| formula | case | functional | remark | result |
|---|---|---|---|---|
| α-cristobalite SiO$_2$(101) slab bearing 4.9 single silanols (≡Si-OH) per square nanometer of surface | band of the bend of OH bonded to Ru and Si (one mode per cell) at the reacting site before the step O-Ru(C5H5)* + H2O + H2O → O-Ru(OH)* + CpH + H2O (earlier: RuCp2 binds at O-H and loses Cp as CpH), 1.6 nm² cell | r2SCAN+rVV10 | not checked against measurements | integrated IR absorption intensity per cell, polarised along the surface normal 6.4 km/mol |
| amorphous Si3N4 with 4.3 NH2 and 4.3 NH per nm² | band of the rock of CH3 bonded to Si (the 3rd highest in wavenumber of 4 such; one mode per cell) at the reacting site after the step N-H* + SiMe3(NMe2) → N-SiMe3* + HNMe2, 1.2 nm² cell | DFT-PBEsol | not checked against measurements; one small patch, and a learned potential made the glass; the product may have lower forms; rough, from few k-points | integrated IR absorption intensity per cell, summed over both in-plane polarisations 59 km/mol |
| otherwise H-covered Si(110) | band of the bend of SiH bonded to three Si (4 modes per cell) beside the reacting site before the step Ge2H6(g) → GeH3* + GeH3* (at two bonded surface atoms (bare Ge and bare Ge)), 1.3 nm² cell | rev-vdW-DF2 | not checked against measurements | integrated IR absorption intensity per cell, polarised along the surface normal 2.3 km/mol |
| bare Ru(0001) | band of the antisymmetric C-H stretch of CH3 bonded to N (2 modes per cell) at the reacting site before the step NMe2* → MeN=CH2* + H* (earlier: NMe2 is adsorbed alone), 1.0 nm² cell | rev-vdW-DF2 | not checked against measurements | integrated IR absorption intensity per cell, polarised along the surface normal 0.0 km/mol |